Calculated properties

Within r²SCAN+rVV10, rhombohedral Au3K2RbSb2 (R-3m) is found to have a basal-plane hole effective mass of 0.68 m₀ and a m*h,∥c of 0.26 m₀.
monoclinic CrGaF4 (C2/c) was studied in r²SCAN+U, where its m*h,∥c equals 0.86 m₀, its mh* along b equals 2.4 m₀ and its effective mass of holes normal to the (100) plane equals 22 m₀.
KAgFeCl5 (C2/c) was studied in r²SCAN+U+rVV10, where its m*h,∥c equals 1.1 m₀, its mh* along b equals 15 m₀ and its effective mass of holes normal to the (100) plane equals 22 m₀.
CuCrHfS4 (Imma) was studied in DFT-r2SCAN, where its hole effective mass along a equals 0.72 m₀, its mh* along b equals 0.89 m₀ and its m*h,∥c equals 0.91 m₀.
monoclinic AgNa2P2O7 (C2/c) was studied in DFT-r2SCAN, where its hole effective mass at 3° from the a axis equals 20 m₀, its mh* along b equals 36 m₀ and its mh* (3° from c*) equals 37 m₀.
Within r²SCAN+rVV10, orthorhombic ordered Sr0.75Ca0.25Se (Cmmm) is found to have a m*h,∥c of 0.79 m₀, a mh* along b of 0.81 m₀ and a hole effective mass along a of 0.81 m₀.
Within DFT-r2SCAN, tetragonal TiNa4S4 (P-421c) is found to have a basal-plane hole effective mass of 1.7 m₀ and a m*h,∥c of 3.5 m₀.
orthorhombic AuLaTe2 (Pbcm) was studied in r²SCAN+rVV10, where its mh* along b equals 0.45 m₀, its hole effective mass along a equals 0.73 m₀ and its m*h,∥c equals 1.7 m₀.
Within r²SCAN+rVV10, triclinic C22H32CuF2N4O6 (P-1) is found to have a hole effective mass at 2° from the a axis of 37 m₀.
Within r²SCAN+rVV10, monoclinic ErSm2Rb3S6 (C2/m) is found to have a mh* along b of 0.63 m₀, a hole effective mass along a of 0.64 m₀ and a hole effective mass perpendicular to the ab plane of 4.1 m₀.
Within r²SCAN+rVV10, β-MgC2O4·2H2O (Fddd) is found to have a m*h,∥c of 4.8 m₀, a hole effective mass along a of 4.9 m₀ and a mh* along b of 26 m₀.
Within r²SCAN+rVV10, C15H12AgN3O3S (P-1) is found to have an effective mass of holes in a direction inclined at 20° to [011] of 8.7 m₀, a hole effective mass at 12° from the normal to the bc plane of 20 m₀ and an effective mass of holes at 15° to the b-axis of 33 m₀.
monoclinic ErNd2Na3Te6 (C2/m) was studied in r²SCAN+rVV10, where its hole effective mass along a equals 0.42 m₀, its mh* along b equals 0.42 m₀ and its hole effective mass perpendicular to the ab plane equals 1.9 m₀.
rhombohedral ThSrP2 (R-3m) was studied in r²SCAN+rVV10, where its basal-plane hole effective mass equals 0.53 m₀ and its m*h,∥c equals 0.89 m₀.
tetragonal WAlBa2O6 (I4/mmm) was studied in r²SCAN+U, where its basal-plane hole effective mass equals 2.4 m₀ and its m*h,∥c equals 11 m₀.
Within DFT-r2SCAN, rhombohedral ZrSrO3 (R-3) is found to have a basal-plane hole effective mass of 3.9 m₀ and a m*h,∥c of 4.1 m₀.